Relaxed structures from a DFT study of interstitial O near the interface of amorphous HfO2 on amorphous In2O3

They can include metastable forms and reference structures, such as a clean host or a free molecule. Learned potentials proposed many of the starting structures, and made any amorphous part.

A periodic cell (Hf80In104O317), relaxed in HSE06:
501
Lattice="11 11 0 -11 11 0 0 0 26.2338" pbc="T T T"
O -0.129 9.499 0.017
O -0.123 20.486 0.023
Hf 7.714 8.109 0.229
Hf -5.454 5.526 0.342
O -1.473 7.176 0.312
Hf -3.277 8.123 0.252
O 5.777 9.438 0.3
O -5.206 9.47 0.288
Hf -5.402 16.484 0.348
O -1.483 18.154 0.287
O -0.001 4.538 0.394
O -0.025 15.548 0.418
O 3.895 6.434 0.499
O 3.85 17.47 0.541
In 1.806 5.661 0.555
In 9.829 11.223 0.628
O -9.959 11.842 0.573
O 1.037 11.856 0.573
In 1.778 16.68 0.594
In -1.175 11.231 0.659
O 7.735 11.82 0.721
O -3.276 11.872 0.758
O 2.705 3.663 0.993
O 2.704 14.675 0.994
O -8.256 9.698 1.111
O 2.735 9.718 1.093
In 4.185 8.29 1.349
In 0.748 2.896 1.422
In -6.746 8.316 1.396
In 5.727 11.34 1.395
In -5.284 11.353 1.402
In 0.753 13.899 1.422
O 6.555 7.079 1.608
O -4.518 7.154 1.627
O -7.23 12.279 1.599
O 3.782 12.29 1.61
O -2.353 9.348 1.696
O 8.65 9.328 1.675
O -1.109 1.952 1.91
In -0.243 8.306 1.894
O -1.106 12.973 1.928
In -0.282 19.32 1.905
O 1.559 7.222 2.045
In 7.949 13.875 2.027
In -3.081 13.841 2.053
O -5.449 15.611 2.13
O 5.581 15.63 2.112
O 1.483 18.218 2.088
In -8.903 11.159 2.455
In 2.107 11.166 2.454
O -4.914 13.025 2.649
O 6.131 13.032 2.592
In -6.827 14.076 2.699
In 4.222 14.083 2.692
O 1 4.747 2.903
O -2.691 4.754 2.931
O 0.983 15.742 2.906
O 0.248 10.121 3.046
O -2.794 15.67 3.147
O 0.208 21.148 3.077
O -5.356 10.216 3.247
O 1.336 1.955 3.29
O 4.258 7.55 3.341
In 7.501 9.249 3.345
O 5.665 10.238 3.259
O 1.343 12.953 3.295
In -4.403 5.918 3.426
O -6.806 7.599 3.377
In -3.509 9.245 3.371
In -4.55 16.978 3.452
In -0.84 5.331 3.628
In -0.867 16.33 3.605
O -0.994 18.424 3.722
In 2.359 6.439 3.776
O -0.893 7.438 3.751
In 2.369 17.466 3.791
In -0.732 1.458 3.943
In -0.724 12.512 3.975
O -2.767 12.995 4.104
O 8.244 13.069 4.1
O 3.475 4.542 4.165
O 3.497 15.51 4.153
O -3.765 7.573 4.445
O 7.152 7.622 4.459
O -8.348 10.583 4.51
O 2.701 10.559 4.497
In -4.705 11.961 4.574
In 6.377 11.994 4.56
O -6.729 13.038 4.633
O 4.425 13.03 4.639
In 1.567 3.609 4.66
In 1.58 14.612 4.651
O -0.571 3.432 4.787
In 4.245 9.049 4.834
O -0.576 14.47 4.814
In -6.803 9.083 4.861
O 7.941 10.488 4.933
In 0.806 9.568 5.006
O -3.122 10.458 4.987
In 0.784 20.602 5.046
O 2.253 8.031 5.254
O 2.231 19.066 5.304
O -4.568 5.015 5.399
In -2.845 14.682 5.379
O -4.649 16.076 5.416
In -2.681 3.583 5.579
O 1.275 5.587 5.577
In -2.012 7.532 5.637
O 1.356 16.605 5.559
In -2.082 18.537 5.618
O -0.296 0.48 5.699
O -1.767 5.497 5.674
O -0.245 11.458 5.673
O -1.781 16.519 5.685
In -6.257 14.741 5.812
In 4.803 14.749 5.807
O -5.933 10.706 6.142
In -7.811 11.894 6.136
In 3.29 11.873 6.101
O -4.453 13.439 6.139
O 5.12 10.684 6.156
O 6.725 13.386 6.246
O 1.808 2.553 6.428
O -0.627 8.911 6.447
O 1.925 13.509 6.366
O -0.662 19.892 6.442
O -6.358 7.949 6.633
O 4.616 7.935 6.63
In -1.972 10.602 6.665
In 9 10.553 6.678
In -0.17 16.085 6.932
In -0.235 4.96 7.02
In 2.61 6.734 6.978
In 2.672 17.771 7.009
In -4.96 6.362 7.135
O 4.157 5.22 7.237
In 5.985 6.361 7.193
O -3.396 7.865 7.167
O 7.573 7.868 7.182
O 4.204 16.241 7.214
O -2.143 13.871 7.364
In 0.333 1.591 7.544
O -1.353 3.129 7.453
In 0.534 12.445 7.522
O -6.817 13.355 7.48
O 4.258 13.386 7.461
O -9.115 10.91 7.614
O 2.008 10.871 7.618
O -0.74 14.146 7.624
In -5.256 9.373 7.865
In 5.715 9.364 7.866
In -4.98 12.432 7.864
In 6.031 12.397 7.902
O 1.557 5.014 8.149
O -3.582 10.815 8.054
O 7.417 10.773 8.077
O 1.592 16.028 8.151
O -0.916 6.454 8.323
O -0.933 17.433 8.326
O -0.814 11.076 8.39
O 10.135 11.105 8.4
In 2.993 14.621 8.548
O 1.657 18.691 8.546
In 2.957 3.618 8.563
O -3.713 5.156 8.605
O 1.68 7.679 8.554
In 0.377 9.247 8.603
In 0.393 20.297 8.596
O -3.766 16.202 8.669
O -6.273 10.975 8.979
O 4.744 10.986 9.021
In -2.726 7.178 9.076
O -5.038 7.687 9.091
O 5.923 7.707 9.111
In -2.733 18.189 9.079
O 1.513 2.162 9.377
In -2.287 3.503 9.366
O 1.58 13.152 9.391
In -2.353 14.555 9.435
In 2.716 11.33 9.64
In -8.311 11.351 9.586
O -4.437 13.405 9.627
O 6.643 13.391 9.629
In 0.699 6.058 9.724
O -1.435 8.866 9.691
In 0.682 17.05 9.709
O -1.422 19.867 9.687
O -0.545 4.36 10.008
In -2.359 10.811 9.983
In 8.632 10.803 10.006
O -0.624 15.419 10.124
O 4.008 4.23 10.195
O 4.068 15.214 10.169
In -5.01 15.489 10.214
In 6.053 15.49 10.178
O -9.595 9.972 10.424
O 1.395 9.962 10.424
O -1.669 1.806 10.635
O -1.698 12.822 10.623
O -4.296 10.005 10.801
In -5.386 11.797 10.843
O 6.697 10.016 10.851
In 5.616 11.821 10.889
In 0.37 2.894 11.106
In -5.312 8.007 11.147
In 0.353 13.883 11.075
O -3.069 7.306 11.168
In 5.666 8.02 11.165
O -3.072 18.318 11.168
O -3.166 4.263 11.319
O -7.415 7.433 11.256
O 3.564 7.444 11.279
O -7.358 12.104 11.318
O 0.453 7.167 11.44
O 3.646 12.107 11.372
O -3.231 15.246 11.36
O 0.475 18.16 11.434
O 1.674 15.733 11.53
O 1.655 4.761 11.552
O -5.259 5.907 11.715
O 5.718 5.924 11.737
In -1.314 8.274 11.808
In -1.296 19.268 11.8
In 1.986 8.601 11.877
In 3.662 16.419 11.946
In 2.009 19.595 11.856
In 3.636 5.437 11.981
O -1.952 10.292 12.053
O 9.058 10.28 12.063
In 8.298 13.592 12.439
O -4.258 12.165 12.495
O 6.773 12.181 12.513
In -2.726 13.576 12.46
O 0.999 1.614 12.744
In -3.335 5.881 12.727
O 0.967 12.601 12.721
In -3.342 16.898 12.725
O -0.76 3.68 12.875
O -0.767 14.672 12.891
In 0.218 16.502 12.921
In 0.217 5.517 12.961
In -7.906 13.177 13.011
In 3.049 13.229 13.041
O -6.583 14.708 13.12
O 4.437 14.709 13.111
O -5.173 8.695 13.162
O 5.822 8.694 13.182
In 7.211 10.247 13.22
In -3.793 10.252 13.221
O 0.197 9.06 13.287
In -0.509 11 13.333
In 10.499 10.995 13.339
O 0.209 20.055 13.285
O -1.503 6.794 13.389
O -1.496 17.792 13.377
O -7.887 9.088 13.544
O 3.104 9.103 13.551
O -1.727 12.562 14.025
O 9.291 12.57 14.016
O 3.975 17.095 14.149
O 3.977 6.098 14.168
O -3.822 14.444 14.189
O 7.201 14.473 14.175
O 1.603 14.938 14.231
O 1.56 3.995 14.26
Hf 0.138 2.668 14.605
O -4.281 6.011 14.56
O -7.34 12.004 14.606
O 3.652 12.029 14.614
Hf 0.126 13.668 14.599
O -4.261 16.99 14.569
O 0.784 6.48 14.734
Hf -6.481 8.101 14.698
Hf 4.504 8.114 14.713
O -2.261 9.306 14.665
O 8.743 9.29 14.674
O 0.778 17.438 14.713
In -8.748 10.426 14.838
In 2.252 10.453 14.837
Hf -5.604 15.32 14.804
Hf 5.403 15.324 14.795
O 0.525 0.552 15.127
Hf -0.56 8.046 15.121
O 0.516 11.569 15.126
Hf -0.555 19.027 15.112
O -4.1 11.354 15.155
O 6.906 11.352 15.15
Hf 2.423 5.522 15.523
Hf 2.43 16.515 15.507
Hf -3.06 13.203 15.631
Hf 7.946 13.208 15.612
O -1.315 3.63 15.658
O 1.189 8.871 15.725
O -1.321 14.627 15.664
O 1.197 19.833 15.722
O -4.827 8.415 15.815
O 6.159 8.403 15.827
O 3.596 3.876 15.933
O 3.603 14.88 15.933
O -7.134 9.756 16.077
O 3.864 9.771 16.076
Hf -6.065 11.62 16.202
Hf 4.934 11.632 16.199
O -1.78 6.526 16.259
O 3.322 7.215 16.321
O -5.099 13.599 16.281
O 5.905 13.605 16.261
O -1.767 17.529 16.261
O 3.336 18.2 16.31
Hf -3.851 6.835 16.435
Hf -3.849 17.834 16.433
Hf -2.917 10.066 16.481
Hf 8.093 10.075 16.48
O 0.904 2.449 16.603
O -1.852 11.819 16.6
O 9.151 11.829 16.588
O 0.901 13.465 16.607
O -5.286 5.355 16.691
O -5.29 16.354 16.693
O -0.977 9.326 16.894
O -0.955 20.36 16.897
Hf -1.609 4.74 17.286
Hf -1.606 15.742 17.29
Hf 0.099 0.771 17.398
O 1.742 5.067 17.372
Hf 2.256 8.543 17.385
Hf 0.097 11.796 17.406
O 1.747 16.073 17.364
Hf 2.273 19.528 17.384
O -2.964 3.237 17.468
O -4.744 10.711 17.48
O 6.258 10.717 17.474
O -2.962 14.237 17.481
Hf 2.578 3.135 17.643
O -7.333 12.171 17.629
O 3.665 12.174 17.63
Hf 2.578 14.146 17.644
O 7.828 8.373 17.748
O -3.19 8.37 17.758
O -9.473 10.42 17.874
O 1.504 10.431 17.891
Hf -4.761 14.989 17.998
Hf 6.241 14.99 17.996
O 0.658 7.494 18.135
O 0.664 18.494 18.139
O -3.357 5.616 18.246
O -3.355 16.619 18.24
O -6.598 14.445 18.562
O 4.405 14.443 18.563
O -0.39 4.451 18.782
Hf -1.091 8.613 18.819
O -2.51 10.364 18.829
O 8.488 10.368 18.82
O -0.386 15.454 18.786
Hf -1.087 19.614 18.809
O 1.509 1.678 18.949
O -0.904 1.542 19.041
O 1.507 12.692 18.952
Hf -4.421 9.667 19.124
Hf 6.575 9.671 19.116
O -0.907 12.551 19.054
O -7.817 9.051 19.192
O 3.176 9.062 19.186
Hf 1.205 5.827 19.363
O -5.161 7.839 19.398
O 5.84 7.841 19.377
Hf -8.07 11.155 19.372
Hf 2.927 11.164 19.375
Hf 1.209 16.83 19.365
O 2.136 3.898 19.631
O 3.131 6.301 19.567
O 2.139 14.904 19.635
O 3.138 17.297 19.571
O -1.964 7.195 19.914
O -6.023 10.716 19.918
O 4.974 10.715 19.919
O -1.955 18.192 19.909
Hf 0.247 2.922 20.127
Hf 0.247 13.93 20.139
O -4.859 15.452 20.084
O 6.139 15.455 20.085
Hf -3.86 6.389 20.229
Hf -3.856 17.392 20.217
O -0.495 20.882 20.248
O -0.502 9.887 20.258
Hf -2.041 11.576 20.444
Hf 8.957 11.576 20.432
Hf -6.977 7.681 20.518
Hf 4.02 7.689 20.503
Hf -6.9 14.65 20.529
Hf 4.102 14.653 20.532
O 0.482 7.412 20.645
O -3.777 12.781 20.625
O 7.22 12.779 20.616
O 0.496 18.405 20.653
O -7.324 12.687 20.791
O 3.672 12.69 20.796
O -3.801 10.225 21.067
O 7.198 10.221 21.058
O 0.287 4.894 21.177
O -9.063 10.732 21.214
O 1.928 10.741 21.217
O 0.287 15.893 21.184
O -1.392 2.448 21.341
O -2.569 5.118 21.297
O -2.57 16.118 21.291
O -1.393 13.451 21.36
O -5.529 6.646 21.516
O 5.471 6.652 21.489
Hf -5.36 11.758 21.542
Hf 5.644 11.753 21.544
Hf 0.841 9.084 21.734
Hf 0.847 20.079 21.738
Hf -1.097 6.516 21.846
Hf -3.557 14.482 21.847
Hf 7.444 14.477 21.843
Hf -1.094 17.513 21.844
O 1.107 2.453 21.985
O 3.202 4.697 21.977
O -3.199 7.56 22.027
O 2.772 8.07 22.038
O 1.107 13.458 21.996
O 3.209 15.701 21.984
O -3.202 18.563 22.017
O -5.62 13.835 22.148
O 5.383 13.835 22.149
O 2.78 19.062 22.053
O -1.664 11.094 22.393
O 9.336 11.087 22.376
O -0.987 19.493 22.645
O -0.992 8.497 22.652
O -6.728 10.925 22.743
O 4.266 10.921 22.741
Hf -8.509 12.056 22.811
Hf 2.493 12.062 22.813
Hf -2.955 9.536 22.899
Hf 8.049 9.532 22.89
Hf 1.327 4.428 23.002
Hf 1.331 15.432 23.013
O -4.545 4.777 23.2
O 0.678 6.446 23.174
O -4.557 15.783 23.189
O 0.683 17.445 23.183
Hf -0.755 1.752 23.278
Hf -0.758 12.759 23.297
Hf -4.542 6.8 23.391
Hf 6.436 6.808 23.368
O -4.204 11.304 23.538
O 6.788 11.298 23.52
O 8.223 13.744 23.508
O -2.78 13.769 23.531
O -4.853 8.831 23.634
O 6.147 8.834 23.635
Hf -6.571 15.39 23.627
Hf 4.437 15.388 23.632
O 1.135 9.017 23.832
O -10.162 11.572 23.816
O 0.838 11.58 23.831
O -7.994 13.808 23.818
O 3.014 13.809 23.821
O 1.141 20.01 23.838
O -1.732 6.239 23.932
O 4.525 6.437 23.935
O -1.726 17.233 23.918
O -0.227 3.618 23.988
Hf 2.595 7.3 24.003
O -0.221 14.621 24.009
O 4.55 17.427 23.99
Hf 2.604 18.294 24.02
O 2.497 5.208 24.495
Hf 5.017 10.292 24.55
O 2.505 16.208 24.498
Hf -5.977 10.293 24.553
Hf -0.537 7.852 24.703
Hf -0.534 18.846 24.698
O -2.436 8.974 24.81
O 8.574 8.975 24.799
O -7.5 8.918 24.922
O 3.489 8.919 24.92
O -7.849 11.438 24.874
O 3.153 11.446 24.873
O -1.631 12.101 25.038
O 9.382 12.088 25.013
Hf -3.555 12.746 25.112
Hf 7.454 12.726 25.101
In -1.57 4.672 25.303
In -1.579 15.687 25.311
O -4.115 6.557 25.42
O -4.127 17.556 25.386
Hf -9.234 10.116 25.543
Hf 1.75 10.138 25.527
O -6.01 14.881 25.515
O 4.986 14.893 25.529
O 1.25 7.311 25.6
O -5.505 12.119 25.596
O 5.496 12.108 25.592
O 1.254 18.313 25.608
In -7.44 13.243 25.881
In 3.564 13.249 25.889
O -3.108 3.536 26.171
O -3.142 14.582 26.21

A periodic cell (Hf80In104O317, charge -1, net moment 1 μB), relaxed in HSE06:
501
Lattice="11 11 0 -11 11 0 0 0 26.2338" pbc="T T T"
O -0.123 9.492 0.027
O -0.128 20.495 0.024
Hf -3.282 8.12 0.246
Hf 7.711 8.124 0.246
Hf -5.439 5.517 0.341
Hf 5.53 5.529 0.339
O -1.482 7.175 0.309
O -5.215 9.469 0.294
O 5.793 9.47 0.286
O -1.485 18.168 0.305
O -0.013 4.539 0.389
O -0.006 15.524 0.377
O 3.839 6.478 0.545
O 3.861 17.458 0.533
In 1.771 5.686 0.616
O 1.039 11.845 0.578
O -9.965 11.859 0.574
In 1.785 16.661 0.582
In -1.171 11.227 0.65
In 9.824 11.225 0.662
O -3.267 11.845 0.745
O 7.731 11.838 0.751
O 2.706 3.676 0.992
O 2.712 14.663 0.989
O -8.26 9.718 1.106
O 2.76 9.705 1.107
In 0.746 2.903 1.416
In -6.771 8.315 1.379
In 4.263 8.317 1.425
In 5.724 11.349 1.409
In -5.277 11.359 1.4
In 0.752 13.888 1.411
O -4.514 7.147 1.625
O 6.446 7.168 1.626
O -7.219 12.299 1.608
O 3.779 12.288 1.617
O -2.361 9.339 1.699
O 8.638 9.32 1.704
O -1.12 1.971 1.927
In -0.284 8.328 1.919
O -1.112 12.958 1.937
In -0.274 19.311 1.906
In -3.063 13.876 2.026
O 1.491 7.237 2.09
In 7.927 13.889 2.05
O -5.425 15.627 2.108
O 5.601 15.615 2.109
O 1.509 18.215 2.055
In -8.902 11.177 2.452
In 2.103 11.155 2.459
O -4.878 13.036 2.632
O 6.119 13.022 2.641
In -6.801 14.098 2.69
In 4.219 14.088 2.685
O -2.676 15.792 2.8
O -2.701 4.776 2.921
O 0.991 4.752 2.876
O 0.992 15.715 2.86
O 0.219 21.149 3.037
O 0.228 10.138 3.067
O 5.623 10.217 3.248
O 1.335 1.968 3.288
O -5.368 10.246 3.256
O 1.335 12.945 3.289
In -4.415 5.933 3.429
O -6.806 7.622 3.367
O 4.181 7.623 3.41
In 7.461 9.238 3.369
In -3.536 9.255 3.361
In -4.377 16.91 3.41
In -0.846 5.337 3.615
In -0.846 16.314 3.57
In 2.352 6.492 3.806
O -0.944 7.438 3.756
In 2.363 17.484 3.775
O -0.863 18.424 3.768
In -0.744 1.519 3.958
In -0.737 12.524 3.977
O 8.229 13.118 4.141
O -2.755 13.152 4.141
O 3.515 15.547 4.123
O 3.481 4.544 4.15
O 7.27 7.558 4.43
O -3.804 7.601 4.454
O -8.355 10.604 4.511
O 2.65 10.607 4.527
In 1.582 3.635 4.636
In -4.677 12.009 4.573
In 6.319 12.004 4.594
O -6.661 13.053 4.638
In 1.64 14.605 4.605
O 4.337 13.062 4.654
O -0.551 3.473 4.807
In -6.805 9.102 4.861
In 4.195 9.107 4.898
O -3.098 10.535 4.917
O 7.895 10.533 4.903
O -0.491 14.463 4.866
In 0.778 9.622 5.046
In 0.764 20.599 5.001
O 2.223 8.084 5.32
O 2.221 19.081 5.278
O -4.584 5.041 5.404
O -4.598 16.016 5.379
O 1.344 16.598 5.507
In -2.726 3.613 5.611
O 1.288 5.616 5.551
In -2.038 7.524 5.631
O -1.81 16.451 5.558
O -0.304 0.497 5.674
O -1.785 5.501 5.663
O -0.326 11.484 5.692
In -2.753 14.59 5.665
In -1.977 18.479 5.656
In -6.232 14.758 5.803
In 4.788 14.766 5.815
In -7.815 11.909 6.129
O -5.945 10.73 6.159
O 5.062 10.735 6.152
In 3.194 11.914 6.153
O -4.362 13.391 6.245
O 6.651 13.425 6.261
O 1.81 2.568 6.404
O -0.662 8.917 6.449
O 1.798 13.568 6.414
O -0.665 19.943 6.428
O -6.387 7.972 6.637
In 8.976 10.578 6.635
O 4.627 7.981 6.69
In -2.036 10.551 6.667
In -0.189 15.835 6.823
In -0.228 4.965 6.978
In 2.611 6.767 6.999
In 2.594 17.759 6.968
In 6.005 6.367 7.114
O 7.566 7.872 7.104
O 4.166 5.257 7.189
In -5.002 6.377 7.151
O -3.409 7.87 7.162
O 4.158 16.264 7.183
O -1.364 3.15 7.437
In 0.323 1.622 7.519
In 0.32 12.577 7.528
O -6.818 13.387 7.454
O 4.177 13.408 7.471
O -1.387 14.12 7.472
O 1.859 10.921 7.608
O -9.135 10.953 7.63
In -5.31 9.358 7.904
In 5.733 9.381 7.944
In -5.042 12.38 7.898
In 5.958 12.41 7.92
O -3.629 10.769 8.048
O 7.385 10.814 7.996
O -1.008 17.369 8.015
O 1.564 5.042 8.119
O 1.52 16.053 8.1
O -0.924 6.444 8.287
O -0.903 11.108 8.386
O 10.1 11.158 8.365
In 2.955 3.64 8.549
O -3.763 16.077 8.518
O 1.58 18.739 8.475
O -3.711 5.14 8.586
O 1.662 7.715 8.563
In 0.373 9.312 8.585
In 2.917 14.659 8.559
In 0.395 20.404 8.56
O -6.336 10.956 8.999
O 4.656 10.99 8.986
In -2.727 18.173 8.963
In -2.722 7.172 9.056
O -5.055 7.644 9.084
O 6.048 7.676 9.139
O 1.49 13.167 9.34
O 1.508 2.197 9.36
In -2.27 3.526 9.357
In -2.238 14.607 9.414
In 0.448 17.187 9.505
In -8.34 11.389 9.628
In 2.662 11.382 9.611
O -4.46 13.326 9.638
O -1.434 19.886 9.613
In 0.687 6.086 9.694
O -1.436 8.865 9.677
O 6.585 13.373 9.653
O -0.526 4.385 10.002
In -2.4 10.801 9.992
In 8.601 10.823 9.974
O 4.039 4.274 10.142
O 4.064 15.314 10.097
O -0.445 15.366 10.067
In -4.965 15.453 10.139
In 6.06 15.466 10.168
O -9.591 9.964 10.425
O 1.369 9.997 10.417
O -1.661 1.823 10.588
O 6.653 10.057 10.592
O -1.678 12.812 10.617
O -4.333 9.975 10.752
O -2.26 17.6 10.84
In -5.418 11.775 10.873
In 5.564 11.807 10.938
In 0.387 2.921 11.102
In 0.355 13.778 11.108
O -3.058 7.267 11.15
In -5.281 7.974 11.152
In 5.644 8.104 11.17
O -3.148 4.228 11.296
O -7.377 7.406 11.278
O 3.579 7.483 11.261
O -7.378 12.159 11.344
O 3.594 12.205 11.337
O -3.243 15.154 11.309
O 0.456 7.171 11.424
O 0.601 18.027 11.372
O 1.697 4.783 11.54
O 5.788 5.976 11.611
O -5.223 5.875 11.723
In -1.307 19.221 11.723
In -1.324 8.257 11.796
In 1.967 8.617 11.841
O 1.862 15.318 11.802
In 2.022 19.552 11.839
In 3.699 5.463 11.932
In 3.7 16.394 11.939
O 9.117 10.289 12.009
O -1.987 10.263 12.054
In 8.312 13.538 12.403
O 7.391 8.152 12.473
O -4.258 12.104 12.501
O 6.842 12.069 12.493
In -2.743 13.539 12.454
In -3.287 16.978 12.602
O 1.007 1.612 12.705
In -3.3 5.821 12.729
O 0.917 12.504 12.773
In 0.276 16.413 12.794
O -0.738 3.68 12.861
In 0.243 5.512 12.942
O -0.758 14.624 12.89
In 2.957 13.374 13.027
In -7.921 13.244 13.063
O -6.547 14.748 13.085
O 4.519 14.69 13.107
O -5.164 8.675 13.164
O 5.445 9.092 13.152
O 0.233 20.003 13.167
O 0.158 9.03 13.289
In -3.795 10.225 13.262
In 7.325 10.16 13.283
In 10.578 10.983 13.252
O -1.491 6.77 13.379
In -0.556 10.959 13.37
O -1.367 17.747 13.374
O -7.89 9.064 13.551
O 2.992 9.093 13.558
O -1.763 12.526 14.04
O 9.325 12.552 13.986
O 7.238 14.491 14.115
O 1.616 3.929 14.225
O 3.998 6.122 14.16
O -3.853 14.333 14.177
O 4.03 17.065 14.169
O 1.629 14.813 14.365
O -4.117 16.879 14.521
Hf 0.145 2.634 14.606
O -4.235 6 14.573
O -7.342 12.01 14.618
O 3.639 12.064 14.579
Hf 0.096 13.625 14.631
O 0.919 17.378 14.554
O 0.796 6.444 14.733
Hf -6.472 8.089 14.698
O -2.257 9.299 14.683
Hf 4.386 8.132 14.769
O 8.89 9.262 14.837
In -8.748 10.404 14.848
In 2.233 10.51 14.824
Hf -5.545 15.317 14.774
Hf 5.433 15.323 14.779
Hf -0.511 18.861 14.935
Hf -0.545 8.027 15.117
O -10.464 11.525 15.072
O -4.115 11.332 15.181
O 6.983 11.346 15.156
O 0.469 11.54 15.184
Hf 2.445 5.479 15.507
Hf 2.472 16.481 15.504
O -1.286 3.655 15.633
Hf 7.963 13.23 15.563
O 6.126 8.312 15.699
O 1.189 8.875 15.721
Hf -3.068 13.186 15.655
O -1.351 14.607 15.668
O 1.116 19.791 15.711
O -4.816 8.409 15.82
O 3.623 3.862 15.922
O 3.648 14.866 15.956
O -7.125 9.748 16.064
O 3.827 9.775 16.073
Hf -6.061 11.621 16.204
Hf 4.939 11.647 16.151
O 5.924 13.597 16.219
O -1.668 17.517 16.23
O -1.765 6.531 16.266
O 3.285 7.197 16.337
O -5.091 13.601 16.305
Hf -3.785 17.842 16.342
O 3.329 18.205 16.298
Hf -3.84 6.828 16.439
Hf -2.923 10.05 16.5
O 0.931 2.413 16.578
Hf 8.207 10.168 16.557
O -1.871 11.803 16.626
O 9.179 11.962 16.595
O -5.253 16.386 16.64
O -5.284 5.365 16.699
O 0.863 13.446 16.658
O -0.971 9.328 16.912
O -0.814 20.761 17.214
Hf -1.592 4.737 17.272
Hf -1.602 15.734 17.293
Hf 0.098 0.714 17.437
O -2.971 3.266 17.427
O 1.745 5.043 17.357
Hf 2.228 8.541 17.394
O 6.237 10.669 17.421
Hf 0.077 11.761 17.422
O 1.75 16.069 17.356
Hf 2.255 19.53 17.358
O -4.753 10.691 17.499
O -2.965 14.24 17.508
Hf 2.577 3.107 17.63
O 3.66 12.162 17.591
Hf 2.581 14.123 17.632
O 7.931 8.399 17.662
O -7.279 12.197 17.663
O -3.183 8.358 17.776
O -9.321 10.459 17.789
O 1.494 10.411 17.925
Hf -4.764 15.024 17.971
Hf 6.241 14.995 17.989
O 0.651 7.474 18.136
O 0.657 18.5 18.144
O -3.337 16.649 18.203
O -3.348 5.615 18.252
O -6.603 14.504 18.549
O 4.414 14.408 18.565
O -0.388 4.431 18.781
Hf -1.091 8.604 18.829
O -2.509 10.353 18.84
O -0.384 15.453 18.788
O 8.388 10.421 18.882
Hf -1.031 19.627 18.869
O 1.508 1.648 18.961
O 1.518 12.672 18.973
O -0.903 1.519 19.077
Hf -4.42 9.652 19.136
Hf 6.534 9.686 19.105
O -0.908 12.545 19.063
O -7.841 9.017 19.195
O 3.205 9.05 19.181
Hf 1.207 5.806 19.359
O -5.168 7.825 19.398
O 5.858 7.831 19.361
Hf -8.048 11.137 19.362
Hf 2.926 11.161 19.373
Hf 1.211 16.823 19.356
O 2.131 3.876 19.627
O 3.133 6.28 19.573
O 2.139 14.895 19.62
O 3.142 17.265 19.591
O -1.958 7.185 19.926
O -6.028 10.678 19.943
O 4.974 10.759 19.895
O -1.981 18.208 19.929
Hf 0.249 2.906 20.131
Hf 0.252 13.922 20.133
O -4.841 15.458 20.071
O 6.136 15.457 20.079
Hf -3.858 6.382 20.224
Hf -3.853 17.393 20.213
O -0.498 9.879 20.267
O -0.5 20.91 20.291
Hf -2.044 11.572 20.448
Hf -6.983 7.671 20.517
Hf 4.024 7.67 20.505
Hf 8.93 11.593 20.462
Hf -6.895 14.649 20.516
Hf 4.099 14.655 20.526
O 0.491 7.404 20.645
O -3.779 12.771 20.624
O 7.21 12.794 20.639
O 0.467 18.434 20.632
O -7.306 12.685 20.781
O 3.666 12.693 20.808
O -3.799 10.219 21.073
O 7.142 10.218 21.097
O 0.29 4.89 21.175
O -9.052 10.725 21.219
O 1.942 10.723 21.216
O 0.297 15.905 21.172
O -2.574 5.119 21.309
O -2.563 16.121 21.296
O -1.397 2.46 21.364
O -1.391 13.45 21.352
O -5.529 6.638 21.515
O 5.479 6.659 21.503
Hf -5.357 11.752 21.548
Hf 5.631 11.761 21.551
Hf 0.849 9.072 21.74
Hf -1.092 6.511 21.849
Hf -3.551 14.478 21.836
Hf -1.105 17.527 21.846
Hf 0.854 20.083 21.757
Hf 7.441 14.484 21.865
O 1.11 2.448 21.99
O 3.212 4.695 21.97
O -3.202 7.565 22.03
O 2.783 8.051 22.043
O 1.107 13.457 21.992
O 3.2 15.695 21.983
O -3.199 18.564 22.036
O -5.613 13.839 22.143
O 2.772 19.054 22.055
O 5.375 13.847 22.156
O -1.666 11.089 22.392
O 9.31 11.099 22.406
O -0.987 8.491 22.656
O 4.267 10.918 22.746
O -0.992 19.505 22.661
O -6.731 10.927 22.75
Hf -8.507 12.056 22.809
Hf 2.492 12.058 22.813
Hf -2.953 9.531 22.901
Hf 8.029 9.536 22.901
Hf 1.334 4.428 23.001
Hf 1.323 15.437 23.002
O -4.548 4.778 23.214
O 0.682 6.442 23.176
O -4.543 15.778 23.192
O 0.675 17.453 23.171
Hf -0.757 1.754 23.296
Hf -0.755 12.756 23.287
Hf -4.553 6.803 23.385
Hf 6.46 6.797 23.39
O -4.212 11.294 23.53
O -2.784 13.738 23.505
O 8.221 13.754 23.533
O -4.854 8.83 23.647
O 6.784 11.3 23.555
Hf -6.562 15.385 23.62
Hf 4.429 15.387 23.631
O 6.144 8.823 23.655
O 1.141 9.005 23.84
O -10.162 11.567 23.819
O 0.838 11.572 23.818
O -7.983 13.805 23.814
O 3.014 13.803 23.825
O 1.141 20.012 23.847
O -1.728 6.236 23.933
O -1.739 17.244 23.93
O -0.221 3.619 23.992
O 4.55 6.425 23.982
Hf 2.603 7.289 24.018
O -0.237 14.627 23.982
O 4.538 17.43 23.979
Hf 2.597 18.294 24.024
O 2.509 5.205 24.481
O 2.496 16.206 24.493
Hf -5.98 10.295 24.558
Hf 5.021 10.291 24.564
Hf -0.535 7.848 24.709
Hf -0.542 18.854 24.709
O -2.43 8.979 24.813
O 8.561 8.979 24.818
O -7.508 8.92 24.929
O 3.494 8.916 24.916
O -7.85 11.446 24.882
O 3.151 11.438 24.881
O -1.615 12.093 25.03
O 9.386 12.1 25.042
Hf -3.544 12.73 25.103
Hf 7.452 12.729 25.12
In -1.581 4.668 25.301
In -1.583 15.682 25.306
O -4.118 6.558 25.413
O -4.119 17.547 25.423
Hf -9.242 10.132 25.542
Hf 1.768 10.114 25.544
O -6.021 14.899 25.522
O 4.981 14.897 25.526
O 1.25 7.303 25.607
O -5.503 12.122 25.595
O 5.492 12.124 25.609
O 1.242 18.3 25.605
In 3.566 13.243 25.887
In -7.437 13.255 25.883
O -3.127 3.548 26.187
O -3.118 14.534 26.16
